Simulation summary

CaCu2O3 (Pmmn)
functional: r2SCAN
density: 4.89 g/cm³
energy above competing phases: 34 meV/atom
cohesive energy: 4.63 eV/atom

Co10 La1 Y1 (P6/mmm)
functional: r2SCAN
formation energy: -0.02 eV/atom

cubic KNbO3
functional: r2SCAN
density: 4.68 g/cm³
energy above competing phases: 9 meV/atom
cohesive energy: 5.93 eV/atom
measured: density 4.634 g/cm³ (cubic perovskite, calculated from crystal structure)

La1 S1 Se1 (P2_1/c)
functional: GW (G₀W₀@r²SCAN)
theoretical band gap: 0.51 eV